Calculated properties

crystal  space group  theory  result
W3Te3Se2S  Pnnm  r2SCAN+rVV10  formation energy -0.38 eV/atom
Be3WN4  I-42m  r2SCAN+rVV10  bulk modulus 197 GPa
AgGa5Se8  P1  r2SCAN+rVV10  density 5.29 g/cm³; energy above competing phases -7 meV/atom
Ta6W5Bi2  I4/mmm  r2SCAN  formation energy -0.03 eV/atom
LaIr3B  Cm  r2SCAN  bulk modulus 217 GPa
BaZr4Tc2RuSn  P4/nmm  r2SCAN  bulk modulus 64 GPa
(10-11)-oriented Mn5Si3-type pentatitanium trisilicide surface  -  r2SCAN  surface energy 2.36 J/m2
BaSb2Te4  C2/m  HSE06  computed least direct gap 1.37 eV; computed band gap with spin-orbit coupling 0.98 eV
HfTaO3N  P2_1/c  r2SCAN  formation energy -2.99 eV/atom
CsRb3V4F12  P6_3/mmc  r2SCAN+U  volume 16.4 Å³/atom
Pt3AuBi5Te3  P3m1  r2SCAN+D4  volume 26.6 Å³/atom
Mo2SeS3  P6_3/mmc  the study of doping limits (r2SCAN+rVV10, against HSE06's band edges)  p-type doping limit above the valence-band top -1.24 eV; n-type doping limit below the conduction-band bottom -1.08 eV